{"compound": "AgCuF4", "space_group": "P21/c, #14", "system": "(001) facet, film 5.7 angstroms in thickness", "method": "DFT (LDA)", "remark": "doubtful: it includes the strain energy of another functional's geometry", "surface energy per unit area [J/m2]": 0.29}
{"compound": "FeNi", "space_group": "R-3m, #166", "system": "(11-20) facet, film 8.8 angstroms in thickness", "method": "DFT-PBE", "surface energy per unit area [J/m2]": 2.19}
{"compound": "AuIn4", "space_group": "Ccce", "system": "(001) surface, 12.8 Å film", "method": "PBE+D3(BJ)", "remark": "doubtful: it includes the strain energy of another functional's geometry", "surface energy per unit area [J/m2]": 0.88}
{"compound": "InBP2", "space_group": "P3m1, #156", "system": "(11-20) facet, film 7.2 angstroms in thickness", "method": "MACE-MPA-0 (machine-learned potential)", "surface energy per unit area [J/m2]": 0.01}
{"compound": "MgInAlO4", "space_group": "R3m, #160", "system": "(11-20) facet, film 8.3 angstroms in thickness", "method": "SevenNet-l3i5 (machine-learned potential)", "surface energy per unit area [J/m2]": 1.14}
{"compound": "corundum-type In2O3", "space_group": "R-3c, #167", "system": "(0001) facet, film 7.4 angstroms in thickness", "method": "r2SCAN+rVV10", "remark": "doubtful: it includes the strain energy of another functional's geometry", "surface energy per unit area [J/m2]": 1.47}
{"compound": "BaSi", "space_group": "Cmcm, #63", "system": "(001) facet, film 22.5 angstroms in thickness", "method": "DFT-PBE", "remark": "doubtful: it includes the strain energy of another functional's geometry", "surface energy per unit area [J/m2]": 0.44}
{"compound": "IrMoO5", "space_group": "Amm2, #38", "system": "(010) facet, film 5.9 angstroms in thickness", "method": "revPBE", "remark": "doubtful: it includes the strain energy of another functional's geometry", "surface energy per unit area [J/m2]": 0.62}
{"compound": "lakargiite (CaZrO3)", "system": "(100) facet, film 5.8 angstroms in thickness", "method": "DFT-PBE", "surface energy per unit area [J/m2]": 1.05}
{"compound": "rutile TiO2", "space_group": "P42/mnm, #136", "system": "(001) facet, film 5.9 angstroms in thickness", "method": "DFT-PBE", "surface energy per unit area [J/m2]": 0.86, "experiment": "TiO2 (rutile, P42/mnm): mean surface energy 2.2 J/m² (anhydrous surface)"}
{"compound": "MgHgSe2", "space_group": "P3m1", "system": "(11-20) surface, 4.3 Å film", "method": "DFT (LDA)", "surface energy per unit area [J/m2]": 0.36}
{"compound": "Sn2GeSi", "space_group": "Cm, #8", "system": "(010) facet, film 8.2 angstroms in thickness", "method": "revPBE", "surface energy per unit area [J/m2]": 0.45}
{"compound": "W2Mo5", "space_group": "C2/m", "system": "(100) surface, 14.0 Å film", "method": "DFT (LDA)", "remark": "doubtful: it includes the strain energy of another functional's geometry", "surface energy per unit area [J/m2]": 3.92}
{"compound": "NiSn", "space_group": "Pnma, #62", "system": "(010) facet, film 9.5 angstroms in thickness", "method": "SevenNet-l3i5 (machine-learned potential)", "surface energy per unit area [J/m2]": 1.09}
{"compound": "Al2PAs", "space_group": "Pmn21", "system": "(110) surface, 13.6 Å film", "method": "PET-OMat-S (machine-learned potential)", "surface energy per unit area [J/m2]": 0.69}
{"compound": "Zr2TiN3", "space_group": "P-3m1, #164", "system": "(10-10) facet, film 10.9 angstroms in thickness", "method": "DFT-PBEsol", "surface energy per unit area [J/m2]": 2.86}